Simulation summary

wurtzite SiC (+2.25% shear strain between [11-20] and [1-100]) was studied in mBEEF, where its energy relative to the unstrained cell equals 3.503 meV/atom and its shear stress equals 4.868 GPa.
chalcopyrite ZnGeP2 (space group I-42d, #122) (-0.5% biaxial strain in the (001) plane) was studied in PET-OMat-S+D3(BJ) (machine-learned potential), where its energy relative to the unstrained cell equals 0.391 meV/atom and its mean in-plane stress, positive in tension equals -0.658 GPa.
Within r2SCAN+D4, rhombohedral InGa4PAs4 (space group R3m, #160) (+0.75% biaxial strain in the (0001) plane) is found to have an energy relative to the unstrained cell of 1.306 meV/atom and a mean in-plane stress, positive in tension of 1.192 GPa.
Within PBEsol, trigonal CsKPbF6 (space group P3m1, #156) (-1% biaxial strain in the (0001) plane) is found to have an energy relative to the unstrained cell of 0.497 meV/atom and a mean in-plane stress, positive in tension of -0.436 GPa.
tetragonal InO (space group I4/mmm, #139) (-1% biaxial strain in the (001) plane) was studied in LDA, where its energy relative to the unstrained cell equals 2.372 meV/atom and its mean in-plane stress, positive in tension equals -1.968 GPa.
Within r2SCAN, triclinic MgHgSn2As3P (space group P1, #1) (+1.5% biaxial strain in the (001) plane) is found to have an energy relative to the unstrained cell of 2.661 meV/atom and a mean in-plane stress, positive in tension of 1.023 GPa.
Within PBEsol, MgInAlSe4 (space group I-4) (+0.5% biaxial strain in the (110) plane) is found to have an energy relative to the unstrained cell of 0.246 meV/atom and a mean in-plane stress, positive in tension of 0.295 GPa.
tetragonal RuCoNiAl3 (space group P4mm, #99) (+1% biaxial strain in the (001) plane) was studied in PBEsol, where its energy relative to the unstrained cell equals 2.558 meV/atom and its mean in-plane stress, positive in tension equals 3.307 GPa.